At the r²SCAN level, LiCa2Si2 in C2/m shows a density of 2.12 g/cm³, an energy above competing phases of 36 meV/atom, a cohesive energy of 3.50 eV/atom and a states at Fermi level of 0.38 per eV per atom. At the r²SCAN level, Mn2TiSe4 in Cm shows a density of 5.33 g/cm³, an energy above competing phases of 47 meV/atom, a cohesive energy of 4.08 eV/atom and a states at Fermi level of 0.10 per eV per atom. According to r²SCAN, FeNi4 in P4/mmm has a density of 8.96 g/cm³, an energy above competing phases of 4 meV/atom, a cohesive energy of 4.76 eV/atom and a states at Fermi level of 0.71 per eV per atom. Experimentally, Fe0.2Ni0.8 (alloy, fcc, Fm-3m) has a density of 8.65 g/cm³ (298 K). At the r²SCAN level, MgRh8Sn2 in Immm shows a density of 10.42 g/cm³, an energy above competing phases of 167 meV/atom, a cohesive energy of 4.89 eV/atom and a states at Fermi level of 0.98 per eV per atom. At the r²SCAN level, Bi2O2(SO4) in C2/c shows a density of 7.68 g/cm³, an energy above competing phases of -44 meV/atom and a cohesive energy of 4.21 eV/atom. At the r²SCAN level, Hf2TiN2 in C2/m shows a density of 11.04 g/cm³, an energy above competing phases of 28 meV/atom, a cohesive energy of 7.01 eV/atom and a states at Fermi level of 0.37 per eV per atom. According to r²SCAN, RhCd4 in Im-3m has a density of 7.71 g/cm³, an energy above competing phases of 54 meV/atom, a cohesive energy of 2.05 eV/atom and a states at Fermi level of 0.48 per eV per atom. According to r²SCAN, K6Si2OS6 in P21/c has a density of 2.09 g/cm³, an energy above competing phases of -4 meV/atom and a cohesive energy of 3.88 eV/atom. According to r2SCAN+rVV10, Cu2Al2Te3Se in C2 has a density of 5.23 g/cm³, an energy above competing phases of 13 meV/atom and a cohesive energy of 3.72 eV/atom. According to revTPSS, Nb2TcOs in Fm-3m has a density of 12.48 g/cm³ and a states at Fermi level of 0.75 per eV per atom. According to r²SCAN, barium plutonate in Pnma has a density of 8.47 g/cm³, an energy above competing phases of -25 meV/atom and a cohesive energy of 6.10 eV/atom. As measured, BaPuO3 (cubic, Pm-3m) has a density of 8.52 g/cm³. According to r2SCAN+rVV10, MgMnTe2 in P-4m2 has a density of 4.32 g/cm³, an energy above competing phases of 19 meV/atom and a cohesive energy of 3.35 eV/atom. According to r²SCAN, Tm3CuSi3 in C2/m has a density of 8.16 g/cm³, an energy above competing phases of 21 meV/atom and a states at Fermi level of 0.30 per eV per atom. According to r2SCAN+rVV10, vanadium monotelluride in P4/nmm has a density of 5.83 g/cm³, an energy above competing phases of 307 meV/atom and a cohesive energy of 4.05 eV/atom. At the r2SCAN+rVV10 level, Y2SiSe in Cmcm shows a density of 5.22 g/cm³, an energy above competing phases of 54 meV/atom, a cohesive energy of 5.56 eV/atom and a states at Fermi level of 0.39 per eV per atom. At the r²SCAN level, PbAl2O(BO3)2 in R32 shows a density of 3.86 g/cm³, an energy above competing phases of 48 meV/atom and a cohesive energy of 6.19 eV/atom. According to r²SCAN, VFeCoGa in F-43m has a density of 8.24 g/cm³, an energy above competing phases of 22 meV/atom, a cohesive energy of 4.46 eV/atom and a states at Fermi level of 0.35 per eV per atom. According to r2SCAN+U+rVV10, Al2VO5 in Cmcm has a density of 3.85 g/cm³ and an energy above competing phases of 54 meV/atom. According to r²SCAN, CoNiSi4 in R-3m has a density of 5.03 g/cm³, an energy above competing phases of -25 meV/atom, a cohesive energy of 5.10 eV/atom and a states at Fermi level of 0.17 per eV per atom. At the r²SCAN level, V5Co in Cmmm shows a density of 6.83 g/cm³, an energy above competing phases of 22 meV/atom, a cohesive energy of 4.77 eV/atom and a states at Fermi level of 0.90 per eV per atom. According to PBEsol, Chevrel-phase NaMo6Se8 has a density of 6.73 g/cm³ and a states at Fermi level of 0.62 per eV per atom. According to r²SCAN, BaBOF3 in P21/c has a density of 4.72 g/cm³, an energy above competing phases of -24 meV/atom and a cohesive energy of 5.85 eV/atom. According to r²SCAN, orthorhombic perovskite strontium molybdate(IV) in Imma has a density of 6.09 g/cm³, an energy above competing phases of -8 meV/atom, a cohesive energy of 5.83 eV/atom and a states at Fermi level of 0.30 per eV per atom. In experiments on SrMoO3 (perovskite, Pm-3m), the density is 6.12 g/cm³ (from unit-cell volume). At the r²SCAN level, NaGe2N3 in Cmc21 shows a density of 4.78 g/cm³, an energy above competing phases of -124 meV/atom and a cohesive energy of 4.21 eV/atom.